Calculated properties

compound  case  functional  remark  ΔV_vac relative to the unmodified surface, referenced to the bulk-like potential in the slab interior [eV]
GaN(10-10) surface carrying 8.1 adsorbed chlorine atoms per nm², with no adsorbates beforehand  surface area of 0.99 nm² per cell  r2SCAN+rVV10  a rebuilt layer, which a real surface needn't reach  2.05
initially bare α-Al2O3(1-102), after replacing 1.6 O per nm² by 2 Br each  1.22 nm² cell  HSE06//r2SCAN+rVV10  a rebuilt layer, which a real surface needn't reach  0.83